First-principles data

BaAgSiGe2 [I4mm] was studied in PET-OMat-S (machine-learned potential), where its single-crystal elastic constant C44 equals 37.47 GPa, its polycrystalline Poisson's ratio ν (Hill average) equals 0.291, its isotropic aggregate VP equals 3.943 km/s, its polycrystalline transverse sound velocity equals 2.142 km/s and its Debye temperature (elastic) equals 250.3 K.
tetragonal Zn2SnSiN4 [I-4] was studied in PET-MAD-S 1.6 (machine-learned potential), where its single-crystal elastic constant C44 equals 135.7 GPa, its polycrystalline Poisson's ratio ν (Hill average) equals 0.273, its isotropic aggregate VP equals 7.061 km/s, its polycrystalline transverse sound velocity equals 3.947 km/s and its Debye temperature (elastic) equals 575.1 K.
Within HSE06, cubic CaRuPdIn [F-43m] is found to have a single-crystal elastic constant C44 of 57.86 GPa, a polycrystalline Poisson's ratio ν (Hill average) of 0.298, an isotropic aggregate VP of 4.605 km/s, a polycrystalline transverse sound velocity of 2.472 km/s and a Debye temperature (elastic) of 312.9 K.
Within PET-OMAD-S (machine-learned potential), trigonal BaCaZn2Si2 [P-3m1] is found to have a single-crystal elastic constant C44 of 37.16 GPa, a polycrystalline Poisson's ratio ν (Hill average) of 0.203, an isotropic aggregate VP of 4.769 km/s, a polycrystalline transverse sound velocity of 2.911 km/s and a Debye temperature (elastic) of 336.9 K.
cubic Ba3PCl3 [Pm-3m] was studied in r2SCAN, where its single-crystal elastic constant C44 equals 11.64 GPa, its polycrystalline Poisson's ratio ν (Hill average) equals 0.260, its isotropic aggregate VP equals 3.978 km/s, its polycrystalline transverse sound velocity equals 2.264 km/s and its Debye temperature (elastic) equals 224.2 K.
Within MACE-MPA-0 (machine-learned potential), rhombohedral CaBi2TiO6 [R3] is found to have a single-crystal elastic constant C44 of 28.58 GPa, a polycrystalline Poisson's ratio ν (Hill average) of 0.319, an isotropic aggregate VP of 4.208 km/s, a polycrystalline transverse sound velocity of 2.170 km/s and a Debye temperature (elastic) of 295.6 K.
trigonal RbNa5P2 [P3m1] was studied in PET-OMat-S (machine-learned potential), where its single-crystal elastic constant C44 equals 8.99 GPa, its polycrystalline Poisson's ratio ν (Hill average) equals 0.230, its isotropic aggregate VP equals 3.868 km/s, its polycrystalline transverse sound velocity equals 2.292 km/s and its Debye temperature (elastic) equals 249.6 K.
rhombohedral Cd4MgS4Se [R3m] was studied in PET-OMat-S (machine-learned potential), where its single-crystal elastic constant C44 equals 15.20 GPa, its polycrystalline Poisson's ratio ν (Hill average) equals 0.347, its isotropic aggregate VP equals 4.163 km/s, its polycrystalline transverse sound velocity equals 2.013 km/s and its Debye temperature (elastic) equals 226.6 K.
trigonal VNb3C2N2 [P3m1] was studied in SevenNet-0 (machine-learned potential), where its single-crystal elastic constant C44 equals 72.43 GPa, its polycrystalline Poisson's ratio ν (Hill average) equals 0.331, its isotropic aggregate VP equals 7.654 km/s, its polycrystalline transverse sound velocity equals 3.844 km/s and its Debye temperature (elastic) equals 578.0 K.
Within MACE-MPA-0 (machine-learned potential), tetragonal CaMn2Si2N [I4/mmm] (remark: not the ground state) is found to have a single-crystal elastic constant C44 of 54.82 GPa and a polycrystalline Poisson's ratio ν (Hill average) of 0.359.
Within PET-OMat-S (machine-learned potential), tetragonal AgRhPt2Al4 [P4mm] is found to have a single-crystal elastic constant C44 of 68.81 GPa and a polycrystalline Poisson's ratio ν (Hill average) of 0.397.
tetragonal GaAlPSb [P-4m2] was studied in PET-MAD-S 1.6+D3(BJ) (machine-learned potential), where its single-crystal elastic constant C44 equals 46.63 GPa, its polycrystalline Poisson's ratio ν (Hill average) equals 0.264, its estimated Vickers hardness (empirical correlation) equals 5.478 GPa, its isotropic aggregate VP equals 5.131 km/s, its polycrystalline transverse sound velocity equals 2.907 km/s and its Debye temperature (elastic) equals 333.1 K.
Within PET-OMAD-S (machine-learned potential), rhombohedral InGa6P7 [R3m] is found to have a single-crystal elastic constant C44 of 35.83 GPa, a polycrystalline Poisson's ratio ν (Hill average) of 0.268, an estimated Vickers hardness (empirical correlation) of 6.287 GPa, an isotropic aggregate VP of 5.546 km/s, a polycrystalline transverse sound velocity of 3.123 km/s and a Debye temperature (elastic) of 375.9 K.
Within GFN1-xTB (tight binding), tetragonal Pb6CdTe7 [I4/mmm] is found to have a single-crystal elastic constant C44 of 10.78 GPa, a polycrystalline Poisson's ratio ν (Hill average) of 0.315, an isotropic aggregate VP of 3.856 km/s, a polycrystalline transverse sound velocity of 2.005 km/s and a Debye temperature (elastic) of 214.8 K.
In3GaS3Se3 [R3] was studied in LDA, where its single-crystal elastic constant C44 equals 15.83 GPa, its polycrystalline Poisson's ratio ν (Hill average) equals 0.374, its isotropic aggregate VP equals 4.377 km/s, its polycrystalline transverse sound velocity equals 1.962 km/s and its Debye temperature (elastic) equals 234.4 K.
Within LDA, cubic YRhTe [F-43m] is found to have a single-crystal elastic constant C44 of 49.60 GPa, a polycrystalline Poisson's ratio ν (Hill average) of 0.307, an isotropic aggregate VP of 4.803 km/s, a polycrystalline transverse sound velocity of 2.534 km/s and a Debye temperature (elastic) of 302.4 K.